Simulation summary

| Compound | Symmetry | System | Method | Remark | Result |
|---|---|---|---|---|---|
| CsKTeCl6 | F-43m | - | rSCAN | - | hole effective mass (harmonic mean over directions) 2.400 m₀ |
| CdSnS2 | R3m | isolated sheet, 1-layer-thick film | PBE0@PBE | doubtful | E_vac − E_VBM 7.25 eV |